Simulation summary

- BeO (beryllium oxide) (P4_2/mnm), +2.4% biaxial strain in (001), no Poisson relaxation: r2SCAN+rVV10 strain-induced change in total energy 11.25 meV per atom, avg. in-plane stress (+ = tension) 10.71 GPa
- ordered Ga0.875Al0.125S (P3m1), uniaxial strain ∥ [11-20]: -0.5%: rVV10 strain-induced change in total energy 0.173 meV per atom, stress along the uniaxial loading direction (positive for tension) -0.496 GPa
- ordered Hf0.5Zr0.5S1.5Se0.5 (Pm), uniaxial strain ∥ [001]: -1%: rVV10 strain-induced change in total energy 0.884 meV per atom, stress along the uniaxial loading direction (positive for tension) -1.194 GPa
- KNa2Au3P2 (potassium sodium gold phosphide) (R-3m), applied [1-100]–[0001] shear of +3%: r2SCAN+SOC strain-induced change in total energy 1.168 meV per atom, shear stress τ 0.543 GPa
- Cu2Ga2Se3Te (C2), +1.2% shear strain between [100] and [010]: SevenNet-l3i5 (machine-learned potential) strain-induced change in total energy 0.330 meV per atom, shear stress τ 0.368 GPa
- Hg3SSe2 (P3m1), -2.4% uniaxial strain along [11-20]: Stillinger-Weber (force field) strain-induced change in total energy 2.850 meV per atom, stress along the uniaxial loading direction (positive for tension) -1.389 GPa
- rock-salt ZnO, uniaxial strain ∥ [001]: -0.75%: DFT (PBEsol) strain-induced change in total energy 0.332 meV per atom, stress along the uniaxial loading direction (positive for tension) -1.134 GPa
- Ag5Sn (C2), -2% biaxial strain in the (100) plane: DFT (PBEsol) (remark: doubtful) strain-induced change in total energy 5.543 meV per atom
- InAlPAs (P3m1), +3% shear strain between [1-100] and [0001]: DFT (PBEsol) strain-induced change in total energy 1.849 meV per atom, shear stress τ 0.821 GPa
- Cu2SiS3 (Imm2), -2.25% biaxial strain in the (010) plane, other dimensions held: MACE-MPA-0 (machine-learned potential) strain-induced change in total energy 10.69 meV per atom, avg. in-plane stress (+ = tension) -4.536 GPa
- CdCN2 (R-3m), +1.6% equibiaxial strain in (11-20): SevenNet-l3i5+D3(BJ) (machine-learned potential) strain-induced change in total energy 3.336 meV per atom, avg. in-plane stress (+ = tension) 2.495 GPa
- Zn3S2Te (P3m1), -0.5% biaxial strain in the (0001) plane: PET-MAD-S 1.6 (machine-learned potential) strain-induced change in total energy 0.460 meV per atom, avg. in-plane stress (+ = tension) -0.660 GPa
- ordered Ga0.75Al0.25N (R3m), +1.6% strain along [11-20], no Poisson relaxation: r2SCAN+rVV10 strain-induced change in total energy 3.410 meV per atom, stress along the uniaxial loading direction (positive for tension) 6.088 GPa
- ordered Ge0.3Si0.7 (Imm2), uniaxial strain ∥ [010]: +0.5%: r2SCAN+rVV10 strain-induced change in total energy 0.264 meV per atom, stress along the uniaxial loading direction (positive for tension) 0.816 GPa
- S (C222_1), -0.75% equibiaxial strain in (001): PET-OMAD-S+D3(BJ) (machine-learned potential) strain-induced change in total energy 0.264 meV per atom, avg. in-plane stress (+ = tension) -0.279 GPa
- ZrRuTe (F-43m), +2.4% uniaxial strain along [111]: DFT-LDA strain-induced change in total energy 5.974 meV per atom, stress along the uniaxial loading direction (positive for tension) 3.979 GPa
- InNbO4 (indium niobium oxide) (Pnc2), -1.2% equibiaxial strain in (001): DFT (r2SCAN) strain-induced change in total energy 3.239 meV per atom, avg. in-plane stress (+ = tension) -3.565 GPa
- Ca2La4CoNi3 (Cm), +2% biaxial strain in the (001) plane, other dimensions held: PET-OMat-S (machine-learned potential) strain-induced change in total energy 5.639 meV per atom, avg. in-plane stress (+ = tension) 1.608 GPa
- Be4Se3O (P-43m), uniaxial strain ∥ [110]: -2%: DFT-LDA strain-induced change in total energy 3.156 meV per atom, stress along the uniaxial loading direction (positive for tension) -3.813 GPa
- orthorhombic tridymite (SiO2) (C222_1), uniaxial strain ∥ [001]: -3%: DFT (PBEsol) strain-induced change in total energy 1.956 meV per atom, stress along the uniaxial loading direction (positive for tension) -1.475 GPa
- intermetallic Ni8Sn (I4/mmm), -1.5% equibiaxial strain in (001): HSE03 (remark: doubtful) strain-induced change in total energy 5.420 meV per atom, avg. in-plane stress (+ = tension) -4.936 GPa
- RbCdClBr2 (P21/m), +1.5% biaxial strain in the (001) plane, other dimensions held: PET-OMAD-S (machine-learned potential) strain-induced change in total energy 1.480 meV per atom, avg. in-plane stress (+ = tension) 0.474 GPa
- HfZrSnS6 (hafnium zirconium tin sulfide) (Cm), -1% equibiaxial strain in (001): r2SCAN+D3(BJ) strain-induced change in total energy 2.354 meV per atom, avg. in-plane stress (+ = tension) -1.676 GPa
- ordered Mg0.75Zn0.25O (C2/m), -1.6% equibiaxial strain in (010): DFT (PBEsol) strain-induced change in total energy 6.130 meV per atom, avg. in-plane stress (+ = tension) -6.104 GPa